In2 Se5 Te1 (space group P-3m1) by r2SCAN+rVV10 => E_form -0.41 eV atom⁻¹
Ge2 K2 Li1 Rb1 Si2 (space group Pnma) by r2SCAN => E_form -0.25 eV atom⁻¹
Au1 Hf1 O3 (space group Pmmm) by r2SCAN => E_form -2.23 eV atom⁻¹
C3 N5 Sc1 (space group Pmma) by r2SCAN+rVV10 => E_form -0.35 eV atom⁻¹
Ge1 S1 Si1 (space group P63/mmc) by r2SCAN+rVV10 => E_form -0.19 eV atom⁻¹
Na7 O6 V1 (space group P213) by r2SCANh => E_form -1.89 eV atom⁻¹
Cu5 O4 Ru1 (space group P4/mmm) by r2SCAN => E_form -0.39 eV atom⁻¹
Mo1 O1 (space group P41) by r2SCAN => E_form -1.48 eV atom⁻¹
Ba1 F6 K1 Ru1 (space group I-4) by r2SCAN => E_form -2.93 eV atom⁻¹
Al27 Fe7 N34 (space group C222) by r2SCAN => E_form -1.29 eV atom⁻¹
O2 Sr1 (space group I4/mmm) by r2SCAN => E_form -2.09 eV atom⁻¹ [observed: formation enthalpy -633.5 kJ/mol (tetragonal, 298 K)]
Rb3TaS6 (space group P21) by rev-vdW-DF2 => E_form -1.02 eV atom⁻¹
O6 Sc2 Si1 Sr1 (space group Pnma) by r2SCAN => E_form -3.51 eV atom⁻¹
BaCu3NbO5 (space group P1) by r2SCAN => E_form -1.95 eV atom⁻¹
Cl6 Cs2 Sb1 (space group I41/amd) by HSEsol => E_form -1.50 eV atom⁻¹
Fe3 Ga2 Mn4 (space group P-1) by r2SCAN => E_form -0.06 eV atom⁻¹
Ge2 Hf1 N5 Y1 (space group Cmme) by r2SCAN => E_form -0.77 eV atom⁻¹
Pt1 Te5 Ti1 Y1 (space group P21/m) by r2SCAN+rVV10 => E_form -0.91 eV atom⁻¹
Cu1 In2 N5 Si2 (space group C2) by r2SCAN => E_form -0.54 eV atom⁻¹
Ba2La2NiAs4 (space group Fd-3m) by r2SCAN => E_form -1.27 eV atom⁻¹
Ge1 Mo1 O6 Ti1 (space group P-421m) by r2SCAN+U => E_form -2.39 eV atom⁻¹
MgW9O24 (space group R3) by r2SCAN+U => E_form -2.13 eV atom⁻¹
Bi1 O8 Pt6 (space group Pm-3) by r2SCAN => E_form -0.61 eV atom⁻¹
Hg1 In1 Sb1 Te1 (space group R3m) by r2SCAN+rVV10 => E_form -0.15 eV atom⁻¹